P21/c Hf0.5Zr0.5O2, coherent with the (011) plane of the polar phase at -3% biaxial strain, in its own most stable orientation, one SQS supercell (Hf16Zr16O64) | GGA-PBEsol (remark: not checked against measurements) | calculated band gap 3.95 eV
layered hexagonal (held flat) AlN with Be on 4.17% of the cation sites and Zr on 4.17% of the cation sites, stress-free, one quasi-random Al44Be2Zr2N48 cell | HSE06 on r2SCAN+rVV10 geometries (remark: this method missed its lab check) | calculated band gap (counting any defect levels) 3.91 eV